Calculated properties

## Ti4O5 (I4/m), +1% biaxial strain in the (001) plane
r²SCAN results
density of states within about 0.2 eV of the Fermi level: 0.463 states/eV per atom
energy relative to the unstrained cell: 2.944 meV/atom
mean in-plane stress, positive in tension: 4.518 GPa